Formula; System; Method; Remark; Result
SiBrCl3 on the Si-terminated (10-12) surface of NbSi2; -; r²SCAN+rVV10//rev-vdW-DF2; the same calculation in rev-vdW-DF2 missed its lab check on binding energies; "harmonic ΔG_ads at 200 °C, 10 Pa 0.82 eV; harmonic ΔG_ads at 300 °C, 10 Pa 1.07 eV; harmonic ΔG_ads at 400 °C, 10 Pa 1.31 eV"
a Si dangling bond (backed by two Ge and one O) near the interface of HfO2/SiO2 on Si0.75Ge0.25(001) strained to Si; 0.4 Å into the Si0.75Ge0.25 from interface 4, the lower (001) face of Si0.75Ge0.25 against SiO2, total charge 0, reaction: Si-H + NH3 → Si-NH2 + H2; r²SCAN+rVV10; "one path at one site in one model; not checked against measurements"; forward reaction barrier 2.77 eV